DFT results

According to optB86b-vdW, Ga2GeSi2Te3 (R3m) has a formation energy of -0.15 eV/atom.
According to r²SCAN+rVV10, MoTcBr7 (C2/m) has a formation energy of -0.60 eV/atom.